DFT (r2SCAN) gives the (011) face of orthorhombic BOTi3 (No. 62) an E_vac − E_F of 3.86 eV.
DFT (r2SCAN) predicts that the (01-12) face of trigonal Au2Pd (No. 164) has an E_vac − E_F of 5.13 eV.